First-principles data

compound	system	theory	remark	result
vacant O site near the interface of (001)-oriented monoclinic HfO2 on amorphous SiO2	0.8 Å into the monoclinic HfO2 from interface 2, total charge +2, reaction: H in the O vacancy + H on a nearby anion → the vacancy + H2	HISS + transition-state theory with a kT/h prefactor	one path at one site in one model; not checked against measurements	log10 of the zero-point-energy-corrected forward reaction frequency in Hz (s⁻¹) at 125 °C -3.5; log10 of the zero-point-energy-corrected forward reaction frequency in Hz (s⁻¹) at 400 °C 3.4
O vacancy near the interface of a-Al2O3 on ML MoS2	2.1 Å into the amorphous Al2O3 from interface 1, total charge +1, reaction: H in the O vacancy → the vacancy + H on a nearby anion	HISS + transition-state theory with a kT/h prefactor	one path at one site in one model; an end point may not be fully relaxed; may include a change elsewhere in the stack; not checked against measurements	log10 of the zero-point-energy-corrected forward reaction frequency in Hz (s⁻¹) at 125 °C -18.5; log10 of the zero-point-energy-corrected forward reaction frequency in Hz (s⁻¹) at 400 °C -5.5; common logarithm of the zero-point-corrected back-reaction rate in s⁻¹ at 125 °C -6.4; common logarithm of the zero-point-corrected back-reaction rate in s⁻¹ at 400 °C 1.7
near-interface O vacancy in polar-face SiO2/4H-SiC interface model 3	0.6 Å into the amorphous SiO2 from interface 2, the C face, (000-1), of 4H-SiC against SiO2, total charge +1, reaction: among the atoms of Si-H-C, a step that breaks C-H and Si-H and forms C-Si and O-H	HISS + transition-state theory with a kT/h prefactor	one path at one site in one model; a more direct path may be much lower; the reactants have a lower arrangement; not checked against measurements	log10 of the zero-point-energy-corrected forward reaction frequency in Hz (s⁻¹) at 125 °C 4.7; log10 of the zero-point-energy-corrected forward reaction frequency in Hz (s⁻¹) at 400 °C 8.3
HfO2/SiO2 on Si(110)	Si dangling bond (backed by three Si, a centre of the Pb family) near the interface, 0.6 Å into the Si from interface 4, the lower (110) face of Si against SiO2, total charge 0, reaction: Si• + H2 → Si-H + H	RPBE + transition-state theory with a kT/h prefactor	one path at one site in one model; the released atom ends up bonded, not free; the same calculation in HSE06 missed its lab check	log10 of the zero-point-energy-corrected forward reaction frequency in Hz (s⁻¹) at 125 °C 3.7; log10 of the zero-point-energy-corrected forward reaction frequency in Hz (s⁻¹) at 400 °C 7.7; common logarithm of the zero-point-corrected back-reaction rate in s⁻¹ at 125 °C 8.1; common logarithm of the zero-point-corrected back-reaction rate in s⁻¹ at 400 °C 10.3
a Ga dangling bond (backed by three N) near the interface of HfO2 on GaN(0001)	0.7 Å into the GaN from interface 1, the Ga face, (0001), of GaN against HfO2, total charge 0, reaction: Ga-H + H′2 → Ga-H′ + HH′	HISS + transition-state theory with a kT/h prefactor	one path at one site in one model; not checked against measurements	log10 of the zero-point-energy-corrected forward reaction frequency in Hz (s⁻¹) at 125 °C -6.2; log10 of the zero-point-energy-corrected forward reaction frequency in Hz (s⁻¹) at 400 °C 1.8; common logarithm of the zero-point-corrected back-reaction rate in s⁻¹ at 125 °C -6.2; common logarithm of the zero-point-corrected back-reaction rate in s⁻¹ at 400 °C 1.8
a C dangling bond (backed by three C) near the interface of SiO2 on diamond(111)	0.7 Å into the diamond from interface 1, total charge 0, reaction: C• + H2 → C-H + H	r²SCAN + transition-state theory with a kT/h prefactor	one path at one site in one model; not checked against measurements	log10 of the zero-point-energy-corrected forward reaction frequency in Hz (s⁻¹) at 125 °C 6.6; log10 of the zero-point-energy-corrected forward reaction frequency in Hz (s⁻¹) at 400 °C 9.4; common logarithm of the zero-point-corrected back-reaction rate in s⁻¹ at 125 °C 8.0; common logarithm of the zero-point-corrected back-reaction rate in s⁻¹ at 400 °C 10.2
near-interface Si dangling bond with three Si back-bonds at Al2O3/Si(001)	0.9 Å into the Si from interface 1, the upper (001) face of Si against Al2O3, total charge -1, reaction: Si-H + H in a bond of the channel → bare Si + H2	r²SCAN + transition-state theory with a kT/h prefactor	one path at one site in one model; the bonds that change differ from those named; the same calculation in HSE06 missed its lab check	log10 of the zero-point-energy-corrected forward reaction frequency in Hz (s⁻¹) at 125 °C -10.6; log10 of the zero-point-energy-corrected forward reaction frequency in Hz (s⁻¹) at 400 °C -0.7
O₂Ge≡Ge• centre near the GeO2/Ge(001) interface, model 2	1.1 Å into the amorphous GeO2 from interface 1, total charge 0, reaction: Ge-H + H′2 → Ge-H′ + HH′	HISS + transition-state theory with a kT/h prefactor	one path at one site in one model; not checked against measurements	log10 of the zero-point-energy-corrected forward reaction frequency in Hz (s⁻¹) at 125 °C -24.3; log10 of the zero-point-energy-corrected forward reaction frequency in Hz (s⁻¹) at 400 °C -8.9; common logarithm of the zero-point-corrected back-reaction rate in s⁻¹ at 125 °C -18.2; common logarithm of the zero-point-corrected back-reaction rate in s⁻¹ at 400 °C -5.2
SiO2/Si0.75Ge0.25(110) interface with the Si0.75Ge0.25 strained to Si	Si dangling bond (backed by three Si, a centre of the Pb family) near the interface, 0.9 Å into the Si0.75Ge0.25 from interface 1, total charge 0, reaction: Si-H + H′2 → Si-H′ + HH′	HISS + transition-state theory with a kT/h prefactor	one path at one site in one model; the same calculation in HSE06 missed its lab check	log10 of the zero-point-energy-corrected forward reaction frequency in Hz (s⁻¹) at 125 °C -22.7; log10 of the zero-point-energy-corrected forward reaction frequency in Hz (s⁻¹) at 400 °C -7.9; common logarithm of the zero-point-corrected back-reaction rate in s⁻¹ at 125 °C -22.4; common logarithm of the zero-point-corrected back-reaction rate in s⁻¹ at 400 °C -7.7
oxygen vacancy near the interface of (0001)-oriented GaN with Al2SiO5	2.4 Å into the amorphous Al2SiO5 from interface 1, the Ga face, (0001), of GaN against Al2SiO5, total charge 0, reaction: Si-Si + H2 → Si-H + H-Si	HSE06 + transition-state theory with a kT/h prefactor	one path at one site in one model; the reactants have a lower arrangement; not checked against measurements	log10 of the zero-point-energy-corrected forward reaction frequency in Hz (s⁻¹) at 125 °C 6.3; log10 of the zero-point-energy-corrected forward reaction frequency in Hz (s⁻¹) at 400 °C 9.2
O dangling bond (backed by three Hf) near the interface of amorphous HfO2 on monolayer MoS2	1.8 Å into the amorphous HfO2 from interface 1, total charge 0, reaction: O-H → bare O + H on a nearby anion	HISS + transition-state theory with a kT/h prefactor	one path at one site in one model; not checked against measurements	log10 of the zero-point-energy-corrected forward reaction frequency in Hz (s⁻¹) at 125 °C 5.7; log10 of the zero-point-energy-corrected forward reaction frequency in Hz (s⁻¹) at 400 °C 8.9; common logarithm of the zero-point-corrected back-reaction rate in s⁻¹ at 125 °C -0.5; common logarithm of the zero-point-corrected back-reaction rate in s⁻¹ at 400 °C 5.2
Ga DB backed by three As atoms near the In0.5Ga0.5As(110)/Al2O3 interface	1.2 Å into the In0.5Ga0.5As from interface 1, the upper (110) face of In0.5Ga0.5As against Al2O3, total charge 0, reaction: Ga-H → bare Ga + H on a nearby anion	RPBE + transition-state theory with a kT/h prefactor	one path at one site in one model; not checked against measurements	log10 of the zero-point-energy-corrected forward reaction frequency in Hz (s⁻¹) at 125 °C -13.7; log10 of the zero-point-energy-corrected forward reaction frequency in Hz (s⁻¹) at 400 °C -2.6; common logarithm of the zero-point-corrected back-reaction rate in s⁻¹ at 125 °C 6.0; common logarithm of the zero-point-corrected back-reaction rate in s⁻¹ at 400 °C 9.0
a regular Si-O bond near the interface of SiO2 on the polar faces of Al0.25Ga0.75N	1.6 Å into the amorphous SiO2 from interface 1, the metal face, (0001), of Al0.25Ga0.75N against SiO2, total charge 0, reaction: Si-O + HF → Si-F + H-O	HISS + transition-state theory with a kT/h prefactor	one path at one site in one model; may include a change elsewhere in the stack; not checked against measurements	log10 of the zero-point-energy-corrected forward reaction frequency in Hz (s⁻¹) at 125 °C -8.6; log10 of the zero-point-energy-corrected forward reaction frequency in Hz (s⁻¹) at 400 °C 0.4; common logarithm of the zero-point-corrected back-reaction rate in s⁻¹ at 125 °C -24.4; common logarithm of the zero-point-corrected back-reaction rate in s⁻¹ at 400 °C -8.9
O vacancy close to the Si(001)/SiO2 interface	5.9 Å into the amorphous SiO2 from interface 1, total charge 0, reaction: Si-Si + HCl → Si-Cl + H-Si	HISS + transition-state theory with a kT/h prefactor	one path at one site in one model; an end point may not be fully relaxed; may include a change elsewhere in the stack; not checked against measurements	log10 of the zero-point-energy-corrected forward reaction frequency in Hz (s⁻¹) at 125 °C -13.2; log10 of the zero-point-energy-corrected forward reaction frequency in Hz (s⁻¹) at 400 °C -2.3; common logarithm of the zero-point-corrected back-reaction rate in s⁻¹ at 125 °C -7.3; common logarithm of the zero-point-corrected back-reaction rate in s⁻¹ at 400 °C 1.2
an N vacancy near the interface of Al2O3 on Al0.25Ga0.75N(0001)	0.9 Å into the Al0.25Ga0.75N from interface 2, the N face, (000-1), of Al0.25Ga0.75N against Al2O3, total charge +2, reaction: H in the N vacancy → the vacancy + H on a nearby anion	HISS + transition-state theory with a kT/h prefactor	one path at one site in one model; not checked against measurements	log10 of the zero-point-energy-corrected forward reaction frequency in Hz (s⁻¹) at 125 °C -13.8; log10 of the zero-point-energy-corrected forward reaction frequency in Hz (s⁻¹) at 400 °C -2.7
Si dangling bond with back-bonds to two Si and one Ge near the interface between the HfO2/SiO2 bilayer and Si0.75Ge0.25(001) pseudomorphic to Si	0.4 Å into the Si0.75Ge0.25 from interface 1, the upper (001) face of Si0.75Ge0.25 against SiO2, total charge 0, reaction: Si• + HCl → Si-Cl + H	HISS + transition-state theory with a kT/h prefactor	one path at one site in one model; the released atom ends up bonded, not free; an end point may not be fully relaxed; not checked against measurements	log10 of the zero-point-energy-corrected forward reaction frequency in Hz (s⁻¹) at 125 °C -3.9; log10 of the zero-point-energy-corrected forward reaction frequency in Hz (s⁻¹) at 400 °C 3.2
Ge_2O≡Ge dangling bond near the Ge(001)/Al2O3 interface	0.3 Å into the Ge from interface 2, the lower (001) face of Ge against Al2O3, total charge 0, reaction: Ge-H → H in one of that atom's back bonds	HISS + transition-state theory with a kT/h prefactor	one path at one site in one model; the bonds that change differ from those named; not checked against measurements	log10 of the zero-point-energy-corrected forward reaction frequency in Hz (s⁻¹) at 125 °C -3.2; log10 of the zero-point-energy-corrected forward reaction frequency in Hz (s⁻¹) at 400 °C 3.6
near-interface Ge dangling bond with three Ge back-bonds at HfO2/Ge(001)	0.7 Å into the Ge from interface 2, the lower (001) face of Ge against HfO2, total charge 0, reaction: Ge-H + H2O → Ge-OH + H2	r²SCAN + transition-state theory with a kT/h prefactor	one path at one site in one model; may include a change elsewhere in the stack; not checked against measurements	log10 of the zero-point-energy-corrected forward reaction frequency in Hz (s⁻¹) at 125 °C -2.7; log10 of the zero-point-energy-corrected forward reaction frequency in Hz (s⁻¹) at 400 °C 3.9; common logarithm of the zero-point-corrected back-reaction rate in s⁻¹ at 125 °C -7.9; common logarithm of the zero-point-corrected back-reaction rate in s⁻¹ at 400 °C 0.8
unbroken Si-N bond near the Si3N4-on-Si(001) interface	1.7 Å into the amorphous Si3N4 from interface 2, total charge 0, reaction: among the atoms of Si-N + H2, a step that breaks H-H and forms Si-H and N-H	RPBE + transition-state theory with a kT/h prefactor	one path at one site in one model; a more direct path may be much lower; not checked against measurements	log10 of the zero-point-energy-corrected forward reaction frequency in Hz (s⁻¹) at 125 °C -15.9; log10 of the zero-point-energy-corrected forward reaction frequency in Hz (s⁻¹) at 400 °C -3.9; common logarithm of the zero-point-corrected back-reaction rate in s⁻¹ at 125 °C -0.6; common logarithm of the zero-point-corrected back-reaction rate in s⁻¹ at 400 °C 5.2
Si dangling bond back-bonded to two N and one O near the Si4O5N2/Si(001) interface	4.1 Å into the amorphous Si4O5N2 from interface 1, total charge 0, reaction: Si-H + HCl → Si-Cl + H2	r²SCAN+rVV10 + transition-state theory with a kT/h prefactor	one path at one site in one model; not checked against measurements	log10 of the zero-point-energy-corrected forward reaction frequency in Hz (s⁻¹) at 125 °C 5.5; log10 of the zero-point-energy-corrected forward reaction frequency in Hz (s⁻¹) at 400 °C 8.8; common logarithm of the zero-point-corrected back-reaction rate in s⁻¹ at 125 °C 4.2; common logarithm of the zero-point-corrected back-reaction rate in s⁻¹ at 400 °C 8.0